Simulation summary

* LaBiOTe2 (space group P4/nmm): r²SCAN+rVV10 shifted to the HSE06 gap real part of the complex refractive index at 589 nm 2.71
* orthorhombic LaYO3(100)/cubic PbS(110): r²SCAN+rVV10 with HSE06 band edges (remark: this method missed its lab check) conduction band lineup (film measured from the substrate) 3.44 eV
* Pt2Ru2Ni (space group I4/mmm, #139): r²SCAN + SOC orbital moment per Pt atom (M ∥ c) 0.040 μB, orbital moment μ_L of Ni with magnetisation parallel to [110] 0.033 μB, orbital moment μ_L of Pt with magnetisation parallel to [110] 0.047 μB
* double perovskite OsSm2LiO6, 189Os Mössbauer parameters: r2SCAN meta-GGA electric quadrupole interaction parameter eQV_zz for osmium 2.60 mm/s, EFG V_zz (Os) 3.65 ×10²¹ V/m²
* PdCsH3 (space group P63/mmc, #194): r2SCAN meta-GGA luminous transmittance of a 10 nm thick film 83 %
* RhCo4Fe3 (space group P4/mmm, #123): r²SCAN + SOC magnetic anisotropy energy density 0.15 MJ/m³, MAE 0.012 meV per magnetic atom, anisotropy field 0.17 T, dimensionless magnetic hardness (κ) 0.20, upper limit of the energy product 271 kJ/m³
* Hg3NaRb4F12 (space group Im-3m, #229): r2SCAN meta-GGA EFG V_zz (Hg) -10.1 ×10²¹ V/m²
* BiIrCa2N (space group P4/mmm, #123), 193Ir Mössbauer parameters: r2SCAN meta-GGA quadrupole splitting (QS) at the Ir site -8.81 mm/s, EFG V_zz (Ir) -57.1 ×10²¹ V/m², η_Q(Ir) 0.00
* double perovskite NbTmBa2O6, F_O: r²SCAN with HSE06 band edges (remark: further charges may be stable; 4f levels left out) donor ionization energy (+/0) 0.46 eV
* SnAuNa (space group Pnma, #62): r2SCAN meta-GGA EFG V_zz (Au) 18.5 ×10²¹ V/m², η_Q(Au) 0.19
* orthorhombic SrCaSi(001)/tetragonal PbClF(001): r²SCAN+rVV10 with HSE06 band edges (remark: this method missed its lab check) conduction band lineup (film measured from the substrate) 0.02 eV
* Ni9Ga2Al (space group P4/mmm): r²SCAN + SOC magnetic anisotropy energy density -0.011 MJ/m³, MAE -0.0010 meV per magnetic atom
* hexagonal VB2: revTPSS formation energy from the elements -0.8 eV per atom [experimental value: formation enthalpy = -203.76 kJ/mol (298 K)]
* FeH2P2O7 (space group C2/c, #15), 300 K: r²SCAN+U κ_lat 3.6 W/(m K), isotopically pure κ_ph 3.6 W/(m K), κ_lat (grain size 100 nm) 2.9 W/(m K), lattice thermal diffusivity 1.6 mm²/s, anharmonic linewidth/frequency (heat-capacity-weighted, %) 2.1
* Cu2Pd2Ni (space group C2/m, #12): r²SCAN + SOC m_orb(Pd) for M ∥ b 0.010 μB, m_orb(Ni) for M ∥ a 0.068 μB, m_orb(Pd) for M ∥ a 0.009 μB
* In2PtBa3 (space group C2/c, #15): r2SCAN meta-GGA EFG V_zz (Pt) -37.1 ×10²¹ V/m², η_Q(Pt) 0.24
* Ag2EuBaSe2F2 (space group P4mm, #99): r²SCAN+U paramagnetic Curie–Weiss temperature -2.4 K
* KIrHCl6 (space group P1): r²SCAN+rVV10 computed E_g^SOC 0.44 eV
* Zr3Se4 (space group C2/m): r2SCAN meta-GGA total magnetic moment per atom 0.0 Bohr magnetons per atom
* alpha-Al2O3 (space group R-3c, #167), Cl_O-La_Al: HSE06 hybrid DFT (remark: Cl_O–La_Al(-1) is lower with its parts further apart; the host may rearrange around Cl_O–La_Al(-1)) ε(+/-) − E_v 7.88 eV, E_c − ε(+/-) 0.23 eV
* Cr2PdAg2S6 (space group C2/m, #12): r²SCAN + SOC chromium orbital moment m_orb for the [1 0 −0.19] spin direction -0.018 μB
* Au2InSb (space group P-6m2): r2SCAN meta-GGA EFG V_zz (Au) -12.6 ×10²¹ V/m², η_Q(Au) 0.00, Au quadrupolar coupling constant C_Q (absolute value) 167 MHz, maximum gold nuclear quadrupole resonance (NQR) frequency 83.6 MHz
* tetragonal AlInAs2(001) [zincblende (100)] covered by tetragonal MgGeAs2(001): r²SCAN+rVV10 interface dipole barrier -0.35 eV
* NiCuSe2 (space group P-1, #2): r2SCAN meta-GGA single-crystal elastic constant C25 -3.3 GPa, single-crystal elastic constant C36 -3.2 GPa
* IrRuNiBa3O9 (space group P-3m1, #164): r²SCAN+U Ir quadrupolar coupling constant C_Q (absolute value) 173 MHz, maximum iridium nuclear quadrupole resonance (NQR) frequency 86.6 MHz
* IrRu3 (space group Pmmn, #59), 193Ir Mössbauer parameters: r2SCAN meta-GGA quadrupole splitting (QS) at the Ir site -0.31 mm/s, EFG V_zz (Ir) -1.98 ×10²¹ V/m², η_Q(Ir) 0.15
* Ba3Al(BO3)3 (space group R-3), K on Ba's site, in the growth that favours it most: r²SCAN with HSE06 band edges (remark: further charges may be stable) formation energy with the Fermi level at midgap -0.56 eV
* Ni3Co4V2 (space group C2/m, #12): r²SCAN + SOC orbital moment μ_L of V with magnetisation parallel to [1 0 −2] -0.014 μB, orbital moment μ_L of V with magnetisation parallel to [403] -0.014 μB
* Fe5CrTi6 (space group Immm, #71): r²SCAN + SOC magnetic anisotropy energy density 0.038 MJ/m³, MAE 0.0064 meV per magnetic atom, anisotropy field 0.32 T
* PdCaBaO3 (space group C2/m, #12): r2SCAN meta-GGA dimensionless Fröhlich hole–phonon coupling constant 4.72, E_bind of the hole polaron 238 meV
* I4mm Pb2ZrTiO6(100) [perovskite (110)] on Pnma YScO3(001): r²SCAN+rVV10 work of separation 2.66 J m⁻², potential step due to the interface dipole -0.55 eV
* LiKN2H4S2O6 (space group P21, #4): r2SCAN meta-GGA 1D u_rms(K) at 298 K 0.150 Å, 1D u_rms(Li) at 298 K 0.136 Å, 1D u_rms(N) at 298 K 0.146 Å, 1D u_rms(H) at 298 K 0.202 Å, 1D u_rms(S) at 298 K 0.120 Å, 1D u_rms(O) at 298 K 0.157 Å